At the HSE06 on r2SCAN+rVV10 geometries level, a free-standing (001) slab of tetragonal (P42/nmc) HfO2 with 6 cation layers (indexed on a 3.6 × 3.6 × 5.2 Å cell, with 4 H2O taken up on each face per 25 Å² cell) (remark: not checked against measurements; the film left that phase as it relaxed, and what it became depends on the search; some molecules are loosely bound and turn easily; sensitive to the arrangement of H; the k-mesh can miss a band edge) shows an ionisation energy on the higher-vacuum-level side of 7.81 eV, an ionization energy of the surface with the lower vacuum level of 6.52 eV, an electron affinity of the surface with the higher vacuum level of 2.28 eV, an electron affinity (EA) on the lower-vacuum-level side of 0.99 eV and a calculated band-gap energy (counting any surface states) of 5.53 eV.